First-principles data

Crystal, System, Method, Remark, Adsorption energy (negative if bound) [eV]
BI3 on α-cristobalite SiO2(101) with 4.9 single silanols per nm², "undissociated, 0.61 molecules/nm²", r2SCAN+rVV10, this method missed its lab check, -0.99